Simulation summary

Within PBEsol+D3(BJ), Zn2SnGePAs3 in P1 is found to have an electron effective mass m* of 0.04 m0. Within GGA-PBEsol, Cd3SnS4 in P4/mmm is found to have a DOS near E_F (about ±0.2 eV) of 0.139 states/eV per atom, a Hill shear modulus of 32.76 GPa, a Young's modulus (Voigt–Reuss–Hill average) of 85.95 GPa, a c11 of 110.6 GPa, a c12 of 72.32 GPa and a c13 of 43.73 GPa. VTiSn2C4 in No. 156 was studied in r²SCAN+rVV10, where its atomic volume equals 14 A^3/atom. Ta3Ti2CN4 in No. 187 was studied in PET-OMat-S (machine-learned potential) (remark: without LO-TO splitting), where its highest Γ-point phonon frequency equals 629 cm⁻¹.